Computed values

| compound | method | remark | barrier to pass through the sheet from its deepest site [eV] |
|---|---|---|---|
| Rh adatom on a free-standing 1T-ZrS2 monolayer with a nearest-neighbour S divacancy across the layer, one vacancy in the top and one in the bottom face | HSE06+rVV10 on r²SCAN+rVV10 geometries | not checked against measurements; the empty opening is metastable; assumes that the spin changes freely; leaving the opening costs more | 1.37 |
| one Re atom on free-standing pristine monolayer 1T-SnS2 | HSE06+rVV10 on r²SCAN+rVV10 geometries | not checked against measurements; a lower state that displaces an atom of the sheet isn't counted | 1.70 |